Simulation summary

DFT-PBEsol run on WMoO6 (Imma), +1% uniaxial strain along [010] finished: energy relative to the unstrained structure = 1.833 meV atom⁻¹, axial stress under uniaxial loading (tensile positive) = 4.651 GPa
HSE06+D3(BJ)-ATM run on ordered Cd0.25Zn0.75S0.5Se0.5 (P3m1, trigonal), at 4 GPa finished: calculated electronic band gap = 1.88 eV